DFT results

crystal & symmetry & system & method & remark & result \\
\hline
CoIrRu$_{2}$ & P$\bar{6}$m2, No. 187 & - & DFT (PBEsol) & - & density of states within about 0.2 eV of the Fermi level 1.000 states/eV per atom; spin polarisation near the Fermi level -1.64 %; shear modulus (Hill average) 167.1 GPa; Young's modulus (Hill average) 428.5 GPa; elastic constant C11 589.2 GPa; elastic constant C12 206.3 GPa \\
WNb$_{2}$S$_{6}$ & C2/m, No. 12 & - & HSE06+D3(BJ) & doubtful & density of states within about 0.2 eV of the Fermi level 0.200 states/eV per atom \\
Ir4Zn5 & - & (110) film, about 11 Å thick ({100} on the underlying cubic axes), with Cd for the outermost Zn & MS0 & - & density of states within about 0.2 eV of the Fermi level 0.929 states/eV per atom \\
(11$\bar{2}$0)-oriented Ni$_{2}$BaSi surface & R$\bar{3}$m, No. 166 & 12.0 Å thick layer & r²SCAN+rVV10 & - & density of states within about 0.2 eV of the Fermi level 0.612 states/eV per atom \\
AlNiYb & P$\bar{6}$2m, No. 189 & - & HSEsol & - & density of states within about 0.2 eV of the Fermi level 0.472 states/eV per atom \\
GeSeTe & P3m1, No. 156 & freestanding sheet, 4L & DFT-LDA & - & density of states within about 0.2 eV of the Fermi level 0.587 states/eV per atom \\
(10$\bar{1}$0)-oriented InTi$_{6}$Sb$_{2}$ surface & P$\bar{6}$2m, No. 189 & 6.3 Å thick layer & r2SCAN meta-GGA & - & density of states within about 0.2 eV of the Fermi level 1.734 states/eV per atom \\
CoRhScSi$_{2}$ & I$\bar{4}$m2, No. 119 & - & HSE06 hybrid DFT & - & density of states within about 0.2 eV of the Fermi level 0.268 states/eV per atom \\
(001)-oriented Cu$_{8}$AuNi$_{2}$ surface & C2/m, No. 12 & 16.5 Å thick layer & DFT (PBEsol) & - & density of states within about 0.2 eV of the Fermi level 0.474 states/eV per atom \\
VMo3 & - & (010) film, about 9 Å thick ({110} on the underlying cubic axes), with Ta for the outermost V & DFT (PBEsol) & - & density of states within about 0.2 eV of the Fermi level 0.716 states/eV per atom \\
AlLa$_{3}$O & Cmcm, No. 63 & - & r2SCAN meta-GGA & - & density of states within about 0.2 eV of the Fermi level 0.838 states/eV per atom \\
MoPt2Cu & P4/mmm & - & HISS & - & density of states within about 0.2 eV of the Fermi level 0.386 states/eV per atom; mean Fermi velocity 7.058 10⁵ m/s \\